- a-HfO$_{2}$ with 6.7 OH per nm², modified by swapping OH for Cl at 1.7 per nm², recoil ejection of Cl from the surface, Cl knocked outward at 0° to the surface normal, starting 2.32 Å below the highest atom, 2 Cl-Hf bonds to the substrate, 1.19 nm² supercell at 0 K: DFT-r2SCAN (remark: a learned potential made the glass) mean length of its Cl-Hf bonds to the surface (before the kick) 2.71 Å, Bader charge of the kicked Cl (before the kick) -0.73 e, mean Bader charge of the Hf bonded to it (before the kick) 2.62 e